First-principles data

At the PET-OMat-S (machine-learned potential) level, Ca<sub>6</sub>Fe<sub>2</sub>O in Fm-3m shows a longitudinal wave velocity of the polycrystalline aggregate of 4.441 km s⁻¹, a S-wave velocity of the polycrystalline material of 2.708 km s⁻¹ and a Debye temperature derived from elastic moduli of 292.4 K.

According to MACE-MPA-0 (machine-learned potential), TiGa3 in Pm-3m (on the lattice of TiAl3) has a longitudinal wave velocity of the polycrystalline aggregate of 5.142 km s⁻¹, a S-wave velocity of the polycrystalline material of 2.718 km s⁻¹ and a Debye temperature derived from elastic moduli of 362.6 K.

According to PET-OMAD-S (machine-learned potential), Li2MoSe4 in Fd-3m has a longitudinal wave velocity of the polycrystalline aggregate of 3.553 km s⁻¹, a S-wave velocity of the polycrystalline material of 1.841 km s⁻¹ and a Debye temperature derived from elastic moduli of 217.0 K.

According to DFT (PBEsol), In2Al2P3Sb in Cm has a longitudinal wave velocity of the polycrystalline aggregate of 5.157 km s⁻¹, a S-wave velocity of the polycrystalline material of 2.825 km s⁻¹ and a Debye temperature derived from elastic moduli of 322.3 K.

According to DFT (PBEsol), MnFe<sub>5</sub>Pt<sub>6</sub> in Cmmm (remark: not the ground state) has a longitudinal wave velocity of the polycrystalline aggregate of 4.817 km s⁻¹, a S-wave velocity of the polycrystalline material of 2.585 km s⁻¹ and a Debye temperature derived from elastic moduli of 360.7 K.

According to DFT (PBEsol), L12-ordered CoNi<sub>3</sub> (remark: doubtful: the cell is unstable against strain in DFT) has a longitudinal wave velocity of the polycrystalline aggregate of 6.449 km s⁻¹, a S-wave velocity of the polycrystalline material of 3.506 km s⁻¹ and a Debye temperature derived from elastic moduli of 533.8 K.

At the DFT (PBEsol) level, Co<sub>2</sub>Pt<sub>7</sub> in Fmmm shows a longitudinal wave velocity of the polycrystalline aggregate of 4.645 km s⁻¹, a S-wave velocity of the polycrystalline material of 2.375 km s⁻¹ and a Debye temperature derived from elastic moduli of 327.3 K.

At the MACE-MPA-0 (machine-learned potential) level, FeIr7 in Fm-3m (remark: not the ground state) shows a longitudinal wave velocity of the polycrystalline aggregate of 5.681 km s⁻¹, a S-wave velocity of the polycrystalline material of 3.237 km s⁻¹ and a Debye temperature derived from elastic moduli of 441.9 K.

According to MACE-MPA-0 (machine-learned potential), Ba4Pd in Pm-3m (on the lattice of Ba4Ni) has a longitudinal wave velocity of the polycrystalline aggregate of 2.548 km s⁻¹, a S-wave velocity of the polycrystalline material of 1.309 km s⁻¹ and a Debye temperature derived from elastic moduli of 117.3 K.

According to PET-OMat-S (machine-learned potential), Mn<sub>3</sub>Sn in Pm-3n (remark: not the ground state) has a longitudinal wave velocity of the polycrystalline aggregate of 3.462 km s⁻¹, a S-wave velocity of the polycrystalline material of 1.693 km s⁻¹ and a Debye temperature derived from elastic moduli of 229.7 K.

At the DFT (PBEsol) level, CdFe<sub>2</sub>O<sub>4</sub> in Imma (fixed MgFe<sub>2</sub>O<sub>4</sub> cell) shows a longitudinal wave velocity of the polycrystalline aggregate of 6.549 km s⁻¹, a S-wave velocity of the polycrystalline material of 2.522 km s⁻¹ and a Debye temperature derived from elastic moduli of 393.5 K.

At the MACE-MPA-0 (machine-learned potential) level, CaSiS<sub>3</sub> in Pm-3m shows a longitudinal wave velocity of the polycrystalline aggregate of 6.341 km s⁻¹, a S-wave velocity of the polycrystalline material of 3.395 km s⁻¹ and a Debye temperature derived from elastic moduli of 418.4 K.

According to DFT (PBEsol), TaCo<sub>3</sub> in Pmmn has a longitudinal wave velocity of the polycrystalline aggregate of 5.482 km s⁻¹, a S-wave velocity of the polycrystalline material of 2.938 km s⁻¹ and a Debye temperature derived from elastic moduli of 430.4 K.

At the r2SCAN meta-GGA level, CdNi<sub>2</sub> in Pnma shows a longitudinal wave velocity of the polycrystalline aggregate of 4.779 km s⁻¹, a S-wave velocity of the polycrystalline material of 2.381 km s⁻¹ and a Debye temperature derived from elastic moduli of 336.3 K.

At the SevenNet-0 (machine-learned potential) level, SnP<sub>2</sub> in Pa-3 shows a longitudinal wave velocity of the polycrystalline aggregate of 4.158 km s⁻¹, a S-wave velocity of the polycrystalline material of 2.089 km s⁻¹ and a Debye temperature derived from elastic moduli of 249.9 K.

According to SevenNet-0 (machine-learned potential), Mn<sub>4</sub>N in Pm-3m has a longitudinal wave velocity of the polycrystalline aggregate of 6.649 km s⁻¹, a S-wave velocity of the polycrystalline material of 2.876 km s⁻¹ and a Debye temperature derived from elastic moduli of 441.7 K.

At the DFT (PBEsol) level, Ni<sub>3</sub>Cd in I4/mmm shows a longitudinal wave velocity of the polycrystalline aggregate of 4.999 km s⁻¹, a S-wave velocity of the polycrystalline material of 2.307 km s⁻¹ and a Debye temperature derived from elastic moduli of 334.6 K.

When Ti3Ir (A15, Pm-3n) is measured, the Debye temperature is 238 K. According to r2SCAN meta-GGA, Ti<sub>3</sub>Ir in Immm has a longitudinal wave velocity of the polycrystalline aggregate of 5.601 km s⁻¹, a S-wave velocity of the polycrystalline material of 3.056 km s⁻¹ and a Debye temperature derived from elastic moduli of 406.3 K.

Measurements on GaP (F-43m) find a longitudinal speed of sound of 6.32 km/s (298 K) and a transverse speed of sound of 3.75 km/s. Measurements on GaP (zincblende, F-43m) find a Debye temperature of 468 K. According to GFN1-xTB (tight binding), rocksalt GaP has a longitudinal wave velocity of the polycrystalline aggregate of 5.338 km s⁻¹, a S-wave velocity of the polycrystalline material of 2.811 km s⁻¹ and a Debye temperature derived from elastic moduli of 352.8 K.

At the r2SCAN meta-GGA level, Fe9Co2Ni in P4/mmm shows a longitudinal wave velocity of the polycrystalline aggregate of 6.266 km s⁻¹, a S-wave velocity of the polycrystalline material of 3.506 km s⁻¹ and a Debye temperature derived from elastic moduli of 514.5 K.

At the DFT (PBEsol) level, Mn<sub>3</sub>Ir in Pm-3m (remark: doubtful: the cell is unstable against strain in DFT) shows a longitudinal wave velocity of the polycrystalline aggregate of 6.546 km s⁻¹, a S-wave velocity of the polycrystalline material of 3.747 km s⁻¹ and a Debye temperature derived from elastic moduli of 551.0 K.

According to PET-OMat-S (machine-learned potential), K3TeF in Pm-3m has a longitudinal wave velocity of the polycrystalline aggregate of 3.580 km s⁻¹, a S-wave velocity of the polycrystalline material of 2.132 km s⁻¹ and a Debye temperature derived from elastic moduli of 225.4 K.

At the SevenNet-0 (machine-learned potential) level, CaMnF6 in Fm-3m shows a longitudinal wave velocity of the polycrystalline aggregate of 5.796 km s⁻¹, a S-wave velocity of the polycrystalline material of 2.818 km s⁻¹ and a Debye temperature derived from elastic moduli of 363.4 K.

At the DFT (PBEsol) level, inverse perovskite Sr<sub>3</sub>SnO shows a longitudinal wave velocity of the polycrystalline aggregate of 4.492 km s⁻¹, a S-wave velocity of the polycrystalline material of 2.790 km s⁻¹ and a Debye temperature derived from elastic moduli of 307.0 K.